Compound	Space group	Case	Method	Result
cubic NaCaCoH6	#216	-	LDA	minimum optical phonon frequency ω_min at the Γ point (imaginary modes negative) 195.8 cm^-1; relative permittivity ε_r (electronic contribution, averaged over directions) 4.371; long-wavelength refractive index n_∞ averaged over polarisation directions 2.091; optical anisotropy Δn (n_e − n_o) 0.000
rhombohedral SrIrGe2	#166	+2.25% biaxial strain in the (0001) plane, other dimensions held	PBEsol	minimum optical phonon frequency ω_min at the Γ point (imaginary modes negative) 68.84 cm^-1